HSE06 hybrid DFT run on GaN, complex of a Cd-for-Ga substitution and a Sc-for-Ga substitution, charge 0, spin 1/2, about Cs symmetry, nucleus: N with 3 Ga at 1.95 Å and 1 Cd at 2.28 Å, with the most spin finished: ¹⁴N principal hyperfine coupling constant (smallest in magnitude) = -6.39 MHz, intermediate-magnitude principal value of the ¹⁴N hyperfine tensor = -6.39 MHz, ¹⁴N hyperfine A-tensor eigenvalue with the largest absolute value = 78.0 MHz, core contribution to A_iso(¹⁴N) = -28.8 MHz